Simulation summary

GGA-PBEsol run on NbK3O8 (space group I-42m) finished: computed band gap = 2.8 eV
WC run on W2InCuO8 (space group P2), +2% axial strain along [001] at fixed cross-section finished: computed band gap = 0.6 eV
HSE06 hybrid DFT run on GaAlSc2O6 (space group R3), +2.4% equibiaxial strain in (0001) finished: computed band gap = 5.6 eV
GGA-PBEsol run on scheelite WSrO4, P = 6 GPa finished: computed band gap = 4.3 eV
GGA-PBE run on t-ZrO2 finished: computed band gap = 4.0 eV; vs measured: band gap = 5.8 eV (tetragonal)
HSE06@PBE run on WMoSe2Te2 (space group P-6m2), +1% uniaxial strain along [11-20] finished: computed band gap = 1.2 eV
HSE06 hybrid DFT run on As4Se3S3, sheet, uniaxially strained by +2% along a shortest lattice vector finished: computed band gap = 2.9 eV
rSCAN run on Hf4CP3 (space group Pmmm) finished: computed band gap = 0.0 eV
r2SCAN meta-GGA run on Cd2Ni3Pd3N2 (space group P4mm) finished: computed band gap = 0.0 eV
r2SCAN meta-GGA run on Sr4CuCoN4 (space group C2/m), -0.5% biaxial strain in the (001) plane (remark: doubtful: the gap is so narrow that the bands may be crossed or inverted) finished: computed band gap = 0.1 eV
r²SCAN+D3(BJ) run on NbTa7C8 (space group C2/m), +1% equibiaxial strain in (001) finished: computed band gap = 0.0 eV
GGA-PBE run on BiPb2ScO6 (space group Imm2), fixed ScPb2SbO6 cell finished: computed band gap = 2.1 eV
r2SCAN meta-GGA run on NbTaC2 (space group P-6) finished: computed band gap = 0.0 eV
GGA-PBE run on Cu2O (space group Pn-3m) finished: computed band gap = 0.4 eV; vs measured: band gap = 2.17 eV (300 K, direct)
GGA-PBE run on GaInTe2 (space group I222), +2% (010) biaxial strain, out-of-plane dimension fixed (remark: doubtful: the gap is so narrow that the bands may be crossed or inverted) finished: computed band gap = 0.1 eV
GGA-PBEsol run on MnCdSe2 (space group Cm), -1.6% equibiaxial strain in (010) finished: computed band gap = 1.0 eV
PBE+U run on Pb2CdS2Se (space group P3m1) finished: computed band gap = 0.7 eV
GGA-PBE run on KNbS3 (space group R3m), -0.75% uniaxial strain along [0001] finished: computed band gap = 0.5 eV
HSE06@PBE run on ZrGe5N8 (space group R-3m) finished: computed band gap = 2.0 eV
optB86b-vdW+U run on Cr2NaKSe4 (space group C2/m), ↑↓↑↓ spin stacking of (010) planes finished: computed band gap = 0.7 eV
GGA-PBE run on LiNbO3-type TiFeO3 (remark: doubtful: the gap is so narrow that the bands may be crossed or inverted) finished: computed band gap = 0.1 eV
GGA-PBEsol run on cubic Si3N4, -0.8% equibiaxial strain in (110) finished: computed band gap = 3.2 eV; vs measured: unstrained Si3N4 (c (cubic), Fd-3m): band gap = 4.8 eV
mBJ run on Pb4SSe3 (space group R-3m) finished: computed band gap = 0.9 eV
HSEsol run on MoSnSe2Te2, sheet finished: computed band gap = 0.0 eV